Np1 Rb3 Se6 V2 (space group C2/m) / r2SCAN+rVV10 / mean Bader atomic volume of rubidium: 27.1 Å³ / mean Bader atomic volume of neptunium: 20.5 Å³ / mean Bader atomic volume of vanadium: 11.8 Å³ / mean Bader atomic volume of selenium: 32.8 Å³
Au1 Ir1 S3 Sn1 (space group Cmcm) / r2SCAN / mean Bader atomic volume of gold: 27.9 Å³ / mean Bader atomic volume of tin: 18.5 Å³ / mean Bader atomic volume of iridium: 15.8 Å³ / mean Bader atomic volume of sulfur: 20.4 Å³
In1 Zr1 (space group I4_1/amd) / r2SCAN / mean Bader atomic volume of zirconium: 18.4 Å³ / mean Bader atomic volume of indium: 26.5 Å³
Ag5 Sc6 Zn1 (space group Cmmm) / r2SCAN / mean Bader atomic volume of scandium: 12.2 Å³ / mean Bader atomic volume of silver: 27.7 Å³ / mean Bader atomic volume of zinc: 24.7 Å³
Lu1 Na3 O7 Si2 (space group P6_3/m) / r2SCAN / mean Bader atomic volume of sodium: 9.1 Å³ / mean Bader atomic volume of lutetium: 12.2 Å³ / mean Bader atomic volume of silicon: 2.8 Å³ / mean Bader atomic volume of oxygen: 17.8 Å³
Ac2ZnCoO6 (space group R-3) / r2SCAN+U / mean Bader atomic volume of zinc: 7.7 Å³ / mean Bader atomic volume of cobalt: 6.6 Å³ / mean Bader atomic volume of actinium: 19.5 Å³ / mean Bader atomic volume of oxygen: 11.3 Å³
Ca5 H1 Sn3 (space group I4/mcm) / r2SCAN / mean Bader atomic volume of calcium: 16.0 Å³ / mean Bader atomic volume of tin: 51.6 Å³ / mean Bader atomic volume of hydrogen: 14.2 Å³
Al1 Ba1 F1 Ge1 (space group P4/nmm) / r2SCAN / mean Bader atomic volume of barium: 25.3 Å³ / mean Bader atomic volume of aluminum: 10.0 Å³ / mean Bader atomic volume of germanium: 38.2 Å³ / mean Bader atomic volume of fluorine: 15.0 Å³
Mg1 Rh2 Sn4 (space group R-3m) / r2SCAN / mean Bader atomic volume of magnesium: 7.4 Å³ / mean Bader atomic volume of rhodium: 22.5 Å³ / mean Bader atomic volume of tin: 25.2 Å³
C10H6O2N2F6 (space group P-1) / r2SCAN+rVV10 / mean Bader atomic volume of carbon: 7.7 Å³ / mean Bader atomic volume of hydrogen: 4.5 Å³ / mean Bader atomic volume of oxygen: 16.5 Å³ / mean Bader atomic volume of nitrogen: 12.9 Å³ / mean Bader atomic volume of fluorine: 14.4 Å³
Cs2RbGdF6 (space group P21/c) / r2SCAN / mean Bader atomic volume of cesium: 37.8 Å³ / mean Bader atomic volume of rubidium: 25.7 Å³ / mean Bader atomic volume of gadolinium: 14.6 Å³ / mean Bader atomic volume of fluorine: 18.6 Å³
Ac1 Ba1 Cl6 Cs1 (space group P-31c) / r2SCAN+rVV10 / mean Bader atomic volume of cesium: 39.4 Å³ / mean Bader atomic volume of barium: 28.2 Å³ / mean Bader atomic volume of actinium: 24.9 Å³ / mean Bader atomic volume of chlorine: 39.3 Å³
SrIn4Ga2 (space group Cmmm) / r2SCAN / mean Bader atomic volume of strontium: 21.7 Å³ / mean Bader atomic volume of indium: 26.4 Å³ / mean Bader atomic volume of gallium: 25.7 Å³
Sr2PdAu3Zn4 (space group P-4m2) / r2SCAN / mean Bader atomic volume of strontium: 19.0 Å³ / mean Bader atomic volume of palladium: 22.9 Å³ / mean Bader atomic volume of gold: 28.0 Å³ / mean Bader atomic volume of zinc: 15.8 Å³
Ta2MnFe3 (space group R-3m) / r2SCAN / mean Bader atomic volume of tantalum: 15.2 Å³ / mean Bader atomic volume of manganese: 12.3 Å³ / mean Bader atomic volume of iron: 12.7 Å³
Cl9 K3 Mg1 Mn2 (space group P-3m1) / r2SCAN+U+rVV10 / mean Bader atomic volume of potassium: 22.5 Å³ / mean Bader atomic volume of magnesium: 5.3 Å³ / mean Bader atomic volume of manganese: 10.7 Å³ / mean Bader atomic volume of chlorine: 30.6 Å³
Ga1 Pd4 Pt4 (space group I4/mmm) / r2SCAN / mean Bader atomic volume of palladium: 14.3 Å³ / mean Bader atomic volume of platinum: 16.4 Å³ / mean Bader atomic volume of gallium: 10.9 Å³
Ce4 N2 Se3 (space group C2/c) / r2SCAN / mean Bader atomic volume of cerium: 21.0 Å³ / mean Bader atomic volume of nitrogen: 16.4 Å³ / mean Bader atomic volume of selenium: 34.0 Å³
C1 Fe2 Mg1 Ni1 (space group P4/mmm) / r2SCAN / mean Bader atomic volume of magnesium: 5.4 Å³ / mean Bader atomic volume of iron: 14.0 Å³ / mean Bader atomic volume of nickel: 14.5 Å³ / mean Bader atomic volume of carbon: 9.4 Å³
CaGa2S4 (calcium thiogallate) (space group Fddd) / r2SCAN / mean Bader atomic volume of calcium: 14.3 Å³ / mean Bader atomic volume of gallium: 12.1 Å³ / mean Bader atomic volume of sulfur: 28.8 Å³
Al2 Pd1 Zr1 (space group Cmcm) / r2SCAN / mean Bader atomic volume of zirconium: 15.7 Å³ / mean Bader atomic volume of palladium: 28.5 Å³ / mean Bader atomic volume of aluminum: 12.0 Å³
Ga2 La3 Ni3 (space group Cmcm) / r2SCAN / mean Bader atomic volume of lanthanum: 23.8 Å³ / mean Bader atomic volume of nickel: 19.0 Å³ / mean Bader atomic volume of gallium: 18.3 Å³
Ag1 Au1 Zn4 (space group C2/m) / r2SCAN / mean Bader atomic volume of silver: 17.4 Å³ / mean Bader atomic volume of gold: 20.9 Å³ / mean Bader atomic volume of zinc: 13.0 Å³
Rh2Pt (space group Immm) / r2SCAN / mean Bader atomic volume of rhodium: 13.6 Å³ / mean Bader atomic volume of platinum: 15.6 Å³
Al3 Fe1 La2 (space group P6_3/mmc) / r2SCAN / mean Bader atomic volume of lanthanum: 23.3 Å³ / mean Bader atomic volume of iron: 20.8 Å³ / mean Bader atomic volume of aluminum: 20.8 Å³
O7 Sr3 Ta1 Ti1 (space group Imm2) / r2SCAN+U / mean Bader atomic volume of strontium: 16.6 Å³ / mean Bader atomic volume of titanium: 7.3 Å³ / mean Bader atomic volume of tantalum: 9.1 Å³ / mean Bader atomic volume of oxygen: 13.9 Å³
Cl8 Ga2 Sr1 U1 (space group P2/m) / r2SCAN+rVV10 / mean Bader atomic volume of strontium: 19.5 Å³ / mean Bader atomic volume of gallium: 24.7 Å³ / mean Bader atomic volume of uranium: 19.0 Å³ / mean Bader atomic volume of chlorine: 33.7 Å³
Ge3 K1 O9 Sb1 (space group P-6c2) / r2SCAN / mean Bader atomic volume of potassium: 21.5 Å³ / mean Bader atomic volume of germanium: 7.9 Å³ / mean Bader atomic volume of antimony: 8.6 Å³ / mean Bader atomic volume of oxygen: 16.7 Å³
VPd2Pt4 (space group C2/m) / r2SCAN / mean Bader atomic volume of vanadium: 9.4 Å³ / mean Bader atomic volume of palladium: 14.6 Å³ / mean Bader atomic volume of platinum: 16.4 Å³
Ca1 Hf4 N6 (space group Cmcm) / r2SCAN / mean Bader atomic volume of calcium: 11.7 Å³ / mean Bader atomic volume of hafnium: 10.7 Å³ / mean Bader atomic volume of nitrogen: 14.1 Å³
Cu1 Rh1 S2 (space group R-3m) / r2SCAN / mean Bader atomic volume of copper: 19.8 Å³ / mean Bader atomic volume of rhodium: 14.0 Å³ / mean Bader atomic volume of sulfur: 19.4 Å³
Y3PtIn3Sn2 (space group P-62m) / r2SCAN / mean Bader atomic volume of yttrium: 17.5 Å³ / mean Bader atomic volume of platinum: 26.9 Å³ / mean Bader atomic volume of indium: 23.7 Å³ / mean Bader atomic volume of tin: 34.4 Å³